DFT results

[r²SCAN+rVV10 + harmonic transition-state theory on rescaled r²SCAN geometries and vibrations] titanium(IV) carbide (TiC) (No. 225), interstitial hydrogen (H_i) diffusion, tunneling neglected (remark: not checked against measurements; most of the impurity would be trapped at vacancies, so a measured diffusivity would be lower): log10 of the diffusivity in m²/s (100 °C) = -11.9, log10 of the diffusivity in m²/s (400 °C) = -9.5, log10 of the diffusivity in m²/s (800 °C) = -8.2, activation energy of diffusion (Arrhenius slope at 400 °C) = 0.43 eV, log10 of the diffusion prefactor D0 in m²/s (400 °C) = -6.2
[PBEsol + harmonic transition-state theory on rescaled r²SCAN geometries and vibrations] tantalum(III) nitride (TaN) (No. 187), interstitial helium (He_i) diffusion, slowest axis, ∥ (001) plane (remark: not checked against measurements; most of the impurity would be trapped at vacancies, so a measured diffusivity would be lower): log10 of the diffusivity in m²/s (100 °C) = -39.8, log10 of the diffusivity in m²/s (400 °C) = -24.5, log10 of the diffusivity in m²/s (800 °C) = -17.3, activation energy of diffusion (Arrhenius slope at 400 °C) = 2.55 eV, log10 of the diffusion prefactor D0 in m²/s (400 °C) = -5.3